When an O atom (of a hydroxyl; neighbours Zn at 2.08 Å (which has 4 O), Ga at 2.13 Å (5 O), In at 2.18 Å (5 O); H at 0.974 Å; 0.97 Å from the defect) at interstitial H (charge +1; as a hydroxyl; nearest metals Zn at 2.5 Å, Ga at 2.5 Å, In at 2.6 Å, In at 3.4 Å and In at 3.4 Å) in a-InGaZnO4 is calculated with r2SCAN with half a core hole (remark: such values missed their lab check; a learned potential made the glass), the defect-induced shift of the same atom's O K-edge onset is 2.36 eV and the shift of the intensity-weighted mean energy of the O K-edge absorption vs. the same atom with the defect absent is 0.83 eV.